DFT results

Crystal	Case	Method	Remark	Result
interstitial H in the near-interface region of the Al2O3/Al0.25Ga0.75N(0001) system	Al2O3/Al0.25Ga0.75N(000-1) (N face) interface 2, 0.9 Å into the Al0.25Ga0.75N, 1 N bonded at q = +1, 2 Al bonded at q = -1	TASK	one site in one model; its depth differs with its charge; the same calculation in HSE06 missed its lab check	trap energy E_T − E_V for the +1/-1 transition, with respect to the Al0.25Ga0.75N valence band 2.87 eV
gallium vacancy near the interface of Si3N4 with the two polar faces of Al0.25Ga0.75N	distance into Al0.25Ga0.75N from interface 1 of 0.7 Å, interface 1 being the metal-polar (0001) face of Al0.25Ga0.75N against Si3N4, neighbours 4 N	HSE06 hybrid DFT	one site in one model; a metastable level; includes a wider rearrangement of the stack; not converged with the cell's size; this method missed its lab check	trap energy E_T − E_V for the +3/+2 transition, with respect to the Al0.25Ga0.75N valence band 1.10 eV; (+3/+2) charge transition level below the CBM of Al0.25Ga0.75N 2.62 eV; thermodynamic charge-state transition energy (+3/+2) measured from the valence band top of amorphous Si3N4 0.36 eV; E_CBM(a-Si3N4) − ε(+3/+2) 4.09 eV
gallium vacancy near the interface of SiO2 with the two polar faces of Al0.25Ga0.75N	distance into Al0.25Ga0.75N from interface 1 of 5.8 Å, interface 1 being the metal-polar (0001) face of Al0.25Ga0.75N against SiO2, neighbours 4 N	HSE06 hybrid DFT	one site in one model; a broken-symmetry spin state; this method missed its lab check	trap energy E_T − E_V for the 0/-1 transition, with respect to the Al0.25Ga0.75N valence band 1.06 eV; (0/-1) charge transition level below the CBM of Al0.25Ga0.75N 2.65 eV; thermodynamic charge-state transition energy (0/-1) measured from the valence band top of amorphous SiO2 1.96 eV; E_CBM(a-SiO2) − ε(0/-1) 5.51 eV